At the HSE06 ΔSCF on r²SCAN+rVV10 geometries level, a surface In atom (bonded to 5 O, and to Cl of the adsorbate; 1.3 Å below the adsorbate-free surface's top heavy atom) beside intact adsorbed MoO2Cl2 on clean bixbyite In₂O₃(111) surface (adsorbed at a surface density of 0.56 × 10¹⁴ per cm²) (remark: its lab check passed, but had no case like this; its calibration, in a metal, may not carry over; at best metastable, as a reacted form is lower) shows an In 3d5/2 core ionization energy (relative to the vacuum level of the surface with no adsorbate, calibrated using one experimental peak) of 449.93 eV.